Formula	Space group	Case	Method	Remark	Result
Cr2ZnC	R-3m	-	r²SCAN	-	energy of formation 0.1 eV/atom
Pb2RuTaO6	P4/mmm	(110)-plane biaxial strain: +2%	optB88-vdW	-	density of states within about 0.2 eV of the Fermi level 0.279 states/eV per atom; spin polarisation near the Fermi level -54.22 %; largest spin moment on one atom 0.756 μB
C2H6Cd	P21/c	-	LDA	doubtful: it includes the strain energy of another functional's geometry	energy of formation -0.1 eV/atom
V4CoNi3Si4	Pmm2	-	r²SCAN	-	lattice constant a 3.804 Å; lattice constant b 3.809 Å; lattice constant c 11.08 Å; density 5.702 g/cm³; mean distance to the nearest neighbour 2.311 Å; shortest distance from V to its first shell of neighbours 2.289 Å
Mn2CoPdNi2	P4/mmm	under an applied pressure of 4 GPa	HSE06	doubtful: the cell isn't fully relaxed	volume 13 Å³/atom
AgSbF4	Pmn21	-	AM05	doubtful	hole mass (harmonic mean over directions) 5.573 m_e
Ba6Pt5O15	R32	-	vdW-DF2	-	energy of formation -1.9 eV/atom
Y2CBrCl	Cm	R3m ordering	LDA	doubtful: it includes the strain energy of another functional's geometry	energy relative to the P1 order 0.883 meV/atom
VW	Cmmm	-	PBEsol	-	energy of formation -0.1 eV/atom
NaAuI6	P-1	-	PBEsol	-	mean electron mass 1.06 m_e
K4AuCuAsP	Cm	at 1 GPa	r²SCAN	-	volume 27 Å³/atom
YIrAl6	P4/mmm	-	SevenNet-0 (machine-learned potential)	-	shear modulus (Hill average) 22.14 GPa; Young's modulus (Hill average) 61.57 GPa; elastic constant C11 127.5 GPa; elastic constant C12 68.62 GPa; elastic constant C13 82.85 GPa; elastic constant C33 122.3 GPa
HfSn2S6	P-31m	-	MACE-MPA-0+D3(BJ) (machine-learned potential)	-	bulk modulus 48 GPa
Mg2HgS2Te	I-4m2	-	PET-OMat-S (machine-learned potential)	-	volume 28 Å³/atom
Rh5Al3	Cmmm	-	r²SCAN	-	volume 14 Å³/atom
HfCoSi	Pnma	(001)-plane biaxial strain: -1.2%	r²SCAN	-	volume 14 Å³/atom
GaAlSTeSe	P1	(100)-plane biaxial strain: -0.5%	B3PW91	-	calculated smallest direct gap 3.197 eV; median energy of the optical transitions 6.429 eV
Y5Cu4Ga	P4/mmm	under an applied pressure of 4 GPa	r²SCAN	-	change in volume -4.887 %
CrP2	P-6m2	-	vdW-DF3-opt1	-	lowest optical phonon at the zone centre (negative if imaginary) 297.6 cm⁻¹
Nb3Pt2	P63/mmc	-	rMS-RPBEl	-	density of states within about 0.2 eV of the Fermi level 0.878 states/eV per atom
TaMo2PtSe8	P2/m	-	GFN1-xTB (tight binding)	-	volume 19 Å³/atom
In2TiF6	P-3m1	+2.4% uniaxial strain along [1-100], other dimensions held	WC	-	energy relative to the unstrained cell 1.363 meV/atom; uniaxial stress, positive in tension 1.108 GPa
Sn3Ge12C	P3m1	-	PBEsol	-	calculated band gap 0.0 eV
CsCl-type RhIn	-	+1.5% uniaxial deformation along [111], cell otherwise fixed	MS-B86bl	-	density of states within about 0.2 eV of the Fermi level 0.612 states/eV per atom; mean Fermi velocity 3.675 10⁵ m/s; energy relative to the unstrained cell 2.761 meV/atom; uniaxial stress, positive in tension 3.882 GPa